Calculated properties

hydroxylated monoclinic HfO2(001), with 7.6 bridging OH per nm², C atom (in C7H12HfNO; bonded to H, 2 C and Hf; one of 5 alike) of the adsorbed product of the step O-Hf(C5H5)(NMe2)2* + H2O → O-Hf(C5H5)(NMe2)(OH)* + HNMe2 (earlier: HfCp(NMe2)3 binds at O-H and loses NMe2 as HNMe2), coverage 0.95 per nm² by HSE06 ΔSCF on r2SCAN+rVV10 geometries (remark: not checked against measurements; the product may have lower forms) → carbon 1s core-electron binding energy shift (ΔCEBE) relative to C bonded to H, 2 C and Hf in tris(dimethylamino)cyclopentadienyl hafnium vapor 0.04 eV
reaction Rh(CH2CHCH2)(CO)2* → Rh(CO)2* + CH2CHCH2* on Si-terminated MnP-type RhSi(011) (b < a < c) with 12.6 Si per nm² preadsorbed, 1.58 nm² cell by harmonic transition-state theory on rev-vdW-DF2 (remark: this method missed its lab check on clean surfaces' barriers; an adsorbed state may be short-lived; the search may have missed a lower arrangement of the layer; may be too fast, as any rise to the separated fragments isn't counted) → log₁₀ of the forward rate constant kf (s⁻¹) at 200 °C 11.0, log₁₀ of the forward rate constant kf (s⁻¹) at 300 °C 11.6, log₁₀ of the forward rate constant kf (s⁻¹) at 400 °C 12.0
perovskite CaTiO3 with 1 In for Ti and 1 Nb for Ti in 8 formula units, lowest arrangement found, stress-free, space group P1, pseudocubic axes a ≤ b ≤ c by r2SCAN+rVV10 (remark: not checked against measurements; the cell is polar, so this may be a frozen ferroelectric's response; includes local shifts around the defects) → polarization P from ionic displacements and formal charges 9.3 μC/cm²
α-cristobalite SiO2(101) with a single-silanol surface concentration of 4.9 × 10¹⁴ cm⁻², reaction La-O-H* + Ti(OMe)4 → La-O-Ti(OMe)3* + MeOH (next cycle's ligand exchange; following O-H* + LaCp3 → O-La(C5H5)2* + CpH and then O-La(C5H5)2* + H2O → O-La(C5H5)(OH)* + CpH and then O-La(C5H5)(OH)* + H2O → O-La(OH)2* + CpH; the grafted La is bonded to two O and two OH of the surface), 1.63 nm² cell by rev-vdW-DF2//r2SCAN+rVV10 (remark: not checked against measurements; the starting surface has a lower form) → E_ads before reaction (negative = bound) -2.12 eV, energy of the separated products relative to the separated reactants -1.02 eV, final-state energy with the by-product desorbed, referenced to the isolated reactants (best site found) -1.16 eV, energy of reaction with all products still adsorbed, relative to the isolated reactants -1.68 eV, E_des of the gas-phase product 0.66 eV
ferroelectric o-phase (Pca21) ZrO2 (001) layer between two grounded Ti-terminated TiN (111) contacts, 8 cation planes thick, rock-salt TiN strained to fit the film, abrupt single-domain model, polarization counted from cubic fluorite, polarized from bottom to top, with one O moved from the film's outermost layer into the electrode at the top interface, one per 80 Å², neutral cell, planes counted from the interface that the polarization points away from by r2SCAN+rVV10 (remark: not checked against measurements; an electrode reconstructed; the defect may be spread over several sites) → energy shift of the bands in cation layer 7 upon defect formation (EF set to zero) 0.29 eV, energy shift of the bands in cation layer 8 upon defect formation (EF set to zero) 0.19 eV
monoclinic O2Zr, nitrogen-titanium pair (NO–TiZr), charge 0, spin 1/2, on the O site with 3 Zr at a mean 2.09 Å, about C1 symmetry, nucleus: O with 3 Zr at 2.14 to 2.23 Å and 1 Ti at 2.35 Å, 2.91 Å from the atom with the most spin by PBEsol on HSE06 geometries (remark: this charge is never the stable one) → ¹⁷O A_iso -6.62 MHz, electron–nuclear dipolar coupling constant T for ¹⁷O (A∥ = A_iso + 2T) -3.53 MHz, electric quadrupole interaction constant eQV_zz/h of O-17 -1.37 MHz, site spin magnetisation (Voronoi-cell integration) 0.023 electrons
Ge4S3Se (P-1, no. 2), germanium-site gallium (GaGe), an ordered alloy, on the 2i site with 3 S neighbours at a mean 2.44 Å, with the pure elements as reservoirs by r2SCAN+rVV10 with HSE06 band edges (remark: not checked against measurements) → midgap formation energy -0.26 eV, favored charge state for the Fermi level at the gap center -1 e
elementary step CF2C(O)CC(CF)O* → CC(O)CC(CF2)O* + F* on the Al/Cu-terminated η2-CuAl(001) surface, with cell axes ordered b < c < a by optB88-vdW//rev-vdW-DF2 (remark: not checked against measurements) → reaction energy for separately adsorbed reactants and products -2.43 eV
gaseous WCl2Br, name: bromodichlorotungsten by binary-encounter-Bethe (BEB) theory on G0W0 levels//ωB97X-D3(BJ) (remark: not checked against measurements) → total electron ionization cross section at 10 eV 0.280 Å², total electron ionization cross section at 12 eV 0.845 Å², total electron ionization cross section at 15 eV 3.28 Å², total electron ionization cross section at 20 eV 7.50 Å², total electron ionization cross section at 30 eV 12.5 Å², total electron ionization cross section at 50 eV 16.0 Å²
bixbyite-structure Y2O3(111) slab, originally clean, partially S-exchanged (3.1 O per nm² replaced), 1.94 nm² cell by HSE06//r2SCAN+rVV10 → change in vacuum level on surface modification, aligned to the potential in the slab interior 1.89 eV
amorphous In-Ga-Zn-O (In:Ga:Zn = 3:2:1), In atom (bonded to 5 O and 1 H; to 5 O without the defect; 1.93 Å from the defect) at interstitial H (charge -1; as H on metal; nearest metals In at 1.8 Å, In at 1.9 Å, Ga at 2.9 Å, Ga at 3.0 Å and Ga at 3.1 Å) by LAK on r2SCAN geometries (remark: such values missed their lab check, which had only other elements; a learned potential made the glass; usually not the lowest form at this charge; includes a lasting rearrangement of the glass) → ¹¹⁵In quadrupolar coupling constant C_Q 196 MHz
cubic BAs (F-43m), As on B's site next to interstitial H, charge -1, atom: As with 3 B at 2.03 to 2.05 Å and 1 As at 2.59 Å, bonded to the defect's own As by HSE06 ΔSCF on r2SCAN geometries (remark: such values missed their lab check; one k-point can split like atoms by about 0.3 eV) → As 3d XPS chemical shift relative to the defect-free host -1.30 eV
AlInP2 (P-4m2, no. 115), aluminum-site ruthenium (RuAl) by HSE06 hybrid DFT → zero-phonon energy for hole capture at a centre of charge -1 1.34 eV, reorganization energy for hole capture by the q = -1 defect 0.26 eV, mean phonon energy ħω for hole capture at q = -1 34 meV, Huang–Rhys factor (lower bound) for hole capture in the -1 charge state 7.8, classical hole capture barrier from the configuration coordinate diagram (initial charge -1) 1.09 eV, PL band maximum ħω_max for radiative capture of a VBM hole in charge state -1 1.07 eV
MoP (P-6m2), free-standing 0.65 nm thick (11-20) film, 4 atomic layers, with 5.6 O atoms/nm² adsorbed in an ordered layer on the top face, 300 K, current along [1-100] by PBEsol + non-self-consistent spin-orbit coupling on rescaled r2SCAN geometries (remark: not checked against measurements; a lower magnetic state may have been missed; functionals differ widely on its moments) → ballistic conductance per unit width 1.76 G₀/nm, Sharvin conductance per unit cross section GSh/A 0.212 ×10¹⁵ S/m², Sharvin conductance per unit area relative to the bulk value 0.342, σ/σ_bulk in the constant relaxation time approximation with τ = τ_bulk 0.0915, ballistic conductance ratio G/G_clean (same crystallographic direction) 0.558
V_Ge near the interface of HfO2-capped SiO2 on Si0.75Ge0.25(001) strained to Si, 4.5 Å into the Si0.75Ge0.25 from interface 4, the lower (001) face of Si0.75Ge0.25 against SiO2, at a site bonded to 1 Ge + 3 Si by HSE06 hybrid DFT (remark: one site in one model; a nearby site is lower; a lower state of another sort isn't counted; not converged with the cell's size; this method missed its lab check) → defect transition level (+1/0) above EV of Si0.75Ge0.25 0.12 eV, Ec − E(+1/0), Si0.75Ge0.25 0.80 eV, thermodynamic charge-state transition energy (+1/0) measured from the valence band top of amorphous HfO2 3.61 eV, conduction band minimum of amorphous HfO2 minus the (+1/0) charge transition level 1.95 eV, thermodynamic charge-state transition energy (+1/0) measured from the valence band top of amorphous SiO2 4.17 eV, conduction band minimum of amorphous SiO2 minus the (+1/0) charge transition level 3.30 eV
beta-Si3N4 (P63/m), B on Si's site next to C on Si's site, net spin 0 μB at charge -1 and 1 μB at charge -2 by r2SCAN meta-GGA (remark: the pair isn't bound at some charges; this method missed its lab check) → transition level ε(1−/2−) measured from the VBM 3.65 eV, transition level ε(1−/2−) measured down from the CBM 1.34 eV